Q: What does DFT-r2SCAN give for Ba4PbBi2SnO12 (P4/m)?
A: The net magnetization is 0.00 Bohr magnetons per atom.

Q: What does MPB, on r2SCAN with the gap of HSE06 give for SnGa$_2$MgO$_6$ (#146)?
A: The shortest wavelength with anomalous dispersion in a waveguide is 599 nm.